Calculated properties

## missing O atom near the SiO2-on-Si3N4 interface, 0.4 Å into the amorphous SiO2 from interface 1, at a site bonded to 2 Si
TASK results
remark: one site in one model; shallow levels aren't counted; the carrier is trapped on other atoms nearby
thermodynamically stable charge state with E_F at the valence band maximum of amorphous Si3N4: 0.00 e
stable charge q with the Fermi energy at the amorphous Si3N4 conduction-band edge: -2 e